Computed values

Formula, Case, Functional, Remark, Result
IrF* dissociation to Ir* and F* on Ir(211) at a preadsorbed O coverage of 11.0 nm⁻², 1.09 nm² cell, r2SCAN+rVV10//rev-vdW-DF2, "the same calculation in rev-vdW-DF2 missed its lab check on clean surfaces' barriers; the layer rearranges into a higher form than its reference, and a lower one may exist; the barrier may be too high, as the path starts above the reactants' lowest state; the search may have missed a lower arrangement of the layer", reaction barrier measured from the adsorbed reactant 0.44 eV
am-InGaZnO₄, "O atom (of a hydroxyl; neighbours Ga at 1.98 Å (which has 5 O), In at 2.21 Å (5 O), In at 2.54 Å (6 O); H at 0.975 Å; 0.98 Å from the defect) at interstitial H (charge +1; as a hydroxyl; nearest metals Ga at 2.5 Å, In at 2.7 Å, In at 2.8 Å, Ga at 3.1 Å and In at 3.1 Å)", r2SCAN with a full core hole, such values missed their lab check; a learned potential made the glass, O K-edge absorption onset shift relative to the same atom without the defect 2.01 eV; O K-edge XAS spectral centroid relative to that of the same atom in the absence of the defect 0.79 eV
Y-doped rocksalt Al₀.₇₅Sc₀.₂₅N with 2.08% of the cation sites substituted, "stress-free, one quasi-random Al35Sc12YN48 cell", r2SCAN+rVV10, -, ECN of Al 5.8; mean bond length at Al sites 2.061 Å; ECN of Sc 5.9; mean bond length at Sc sites 2.158 Å; ECN of Y 5.9; mean bond length at Y sites 2.220 Å
amorphous HfO₂ surface with an OH density of 6.7 nm⁻², "reaction HfCl4 → HfCl3* + Cl* at a full inhibitor layer of butanethiol (bound by BuSH + OH* → C4H9S* + H2O; 3.3 per nm²), 1.19 nm² cell, gas at 10 Pa", transition-state theory on rev-vdW-DF2//r2SCAN+rVV10, "not checked against measurements; an unconfirmed saddle; one patch of a glass that a learned potential made; the product can fall back, so it assumes a further step that takes 1 s; with estimated vibrations", "log10(r_net / s⁻¹) per site at 150 °C, competing reactions neglected -8.6; log10(r_net / s⁻¹) per site at 250 °C, competing reactions neglected -9.1; log10(r_net / s⁻¹) per site at 350 °C, competing reactions neglected -9.8"
clean a-Al₂O₃, "reaction Al* + 3 CF3COOH(g) → Al vacancy holding 3 H + Al(CF3COO)3(g) at a top Al atom (originally bonded to 3 O), 1.11 nm² cell", HSE06-D3(BJ)//r2SCAN+rVV10, r2SCAN+rVV10 missed its lab check on which materials etch; one patch of a glass that a learned potential made, net reaction energy per atom removed -2.50 eV
amorphous SiO₂ surface with an OH density of 4.1 nm⁻², "reaction O-H* + Ru(acac)2(CO)2 → O-Ru(acac)(CO)2* + Hacac (Ru(acac)2(CO)2 = bis(acetylacetonato)dicarbonylruthenium) at a full inhibitor layer of acetic acid (bound by AcOH + OH* → C2H3O2* + H2O; 3.4 per nm²), 1.45 nm² cell, gas at 10 Pa", transition-state theory on rev-vdW-DF2//r2SCAN+rVV10, "not checked against measurements; crowded by its periodic images; from a constrained structure, not a true saddle; one patch of a glass that a learned potential made; other bonds change too; the slab has a lower form; with estimated vibrations", "log10(r_net / s⁻¹) per site at 150 °C, competing reactions neglected -20.6; log10(r_net / s⁻¹) per site at 250 °C, competing reactions neglected -17.5; log10(r_net / s⁻¹) per site at 350 °C, competing reactions neglected -15.3"
gaseous Cu(dmap)Cl, dmap: 1-dimethylamino-2-propoxide, ωB97M-V//ωB97X-D3(BJ), -, ground-state spin multiplicity (2S+1) 2
Cl-terminated Si(001)-(2×1) under +1.5% biaxial strain, "reaction SiCl2(g) + Cl* → SiCl3* (insertion in a surface bond) at a surface Si atom, 2.44 nm² cell", RPBE//r2SCAN+rVV10, not checked against measurements, E_ads before reaction (negative = bound) 0.16 eV; E_rxn (product vs. separated reactants) -0.39 eV
Ru(C₂H₄) adsorbed on the Ru (0001) facet, -, optB88-vdW//rev-vdW-DF2, the same calculation in rev-vdW-DF2 missed its lab check, formation energy referenced to solid Ru and gas-phase CH₄ and H₂ 2.32 eV
beta-Ga₂O₃, "tellurium-on-oxygen substitution, on the O site with 3 Ga neighbours at a mean 1.91 Å, net spin 0 μB at charge +4 and 1 μB at charge +3", HISS, the same atoms are lower as another defect; a lower electronic state was found; one charge is never the lowest (negative U); one vibration describes it poorly; an unsure charge correction; from an extrapolated curve; such values missed their lab check, "S (q = +3, from the q = +4 geometry) 63"
CH₂NH* → CH₂* + NH* on Mo(111), -, rev-vdW-DF2, -, "C–N distance in the transition state, breaking bond 1.99 Å; rigid-slab imaginary frequency at the first-order saddle point, given as a positive number 465 cm^-1; net atomic Bader charges summed over the adsorbate in the transition state -1.25 e; ΔZPE‡ (forward) -0.12 eV"
Si(001)/SiO₂/Hf₀.₅Zr₀.₅O₂ stack on the silicon substrate, "interface 1, the upper (001) face of Si against SiO2", TASK, one small model of the interface; the same calculation in HSE06 missed its lab check, "valence band offset, E_VBM(Si) − E_VBM(a-SiO₂) 3.74 eV; height of the amorphous SiO₂ conduction band edge above that of Si 3.75 eV"
gaseous AlMe2Et, name: ethyldimethylaluminium, CCSD(T)//ωB97X-D3(BJ), -, ionization energy without geometry relaxation 9.38 eV; IE_ad 8.44 eV
reaction Al(CH3CH(CH2)CH3)2(Me-amd)* → Al(CH3CH(CH2)CH3)(Me-amd)* + CH3CH(CH2)CH3* on Al-terminated RuAl(100), "Me-amd: N,N'-dimethylacetamidinate", rev-vdW-DF2, -, "Al–C distance in the transition state, breaking bond 3.73 Å; rigid-slab imaginary frequency at the first-order saddle point, given as a positive number 142 cm^-1; net atomic Bader charges summed over the adsorbate in the transition state -0.52 e; ΔZPE‡ (forward) -0.08 eV"
brookite TiO2 with 2 B for Ti and 1 O vacancy in 16 formula units, "lowest arrangement found, stress-free", HSE06 on r2SCAN+rVV10 geometries, the same calculation in r2SCAN+rVV10 missed its lab check; these methods wrongly put other TiO2 phases below rutile; the brookite cell's phonons weren't tested, energy relative to rutile -29.0 meV per formula unit
wurtzite GaN, "sodium-on-gallium substitution, charge -2", DFT (r2SCAN), such values missed their lab check, "N 1s BE(defective) − BE(pristine), initial state only, 3-atom mean for the lower-valued of 2 kinds of site at 2.2 Å from the defect centre -2.04 eV; initial-state ΔE_B(N 1s) w.r.t. perfect crystal (one atom at r = 2.2 Å from defect center, higher-valued of 2 site types at this r) -1.95 eV"